Calculated properties

Compound & Symmetry & Case & Method & Remark & Result \\
\hline
a-InGaZnO (In:Ga:Zn = 2:1:1) & - & H atom (of a hydroxyl; nearest O at 0.985 and 1.73 Å; its O has Zn at 1.98 Å (which has 5 O), In at 2.06 Å (5 O)) at interstitial H (charge +1; as a hydroxyl; nearest metals Zn at 2.5 Å, In at 2.5 Å, In at 2.6 Å, Ga at 2.7 Å and In at 3.1 Å) & LAK on r²SCAN geometries & such values missed their lab check, which had only other elements; a learned potential made the glass & ²H quadrupole coupling constant C_Q 0.224 MHz; EFG asymmetry parameter η 0.10 \\
gas-phase dissociative electron attachment e⁻ + HCOOMe → CH3OCO + H⁻ & - & parent molecule: methyl formate & CCSD(T)//ωB97X-D3(BJ) & not checked against measurements & thermochemical reaction threshold ΔE(0 K) 3.50 eV \\
pair of neutral Sr and Pd atoms in vacuum & - & lowest electronic state found, head-on collision, vs. center-of-mass energy & scalar-relativistic CCSD(T) & not checked against measurements & closest-approach distance at 3000 eV 0.4748 Å \\
MoSi2 & I4/mmm & free-standing 1.02 nm diameter [001] nanowire, 48 atoms per repeat, as Mo16Si32 & r2SCAN & - & average relaxation-induced bond strain with respect to the ideal as-cut geometry -1.3 %; greatest width of the nanowire between atomic centres 9.5 Å \\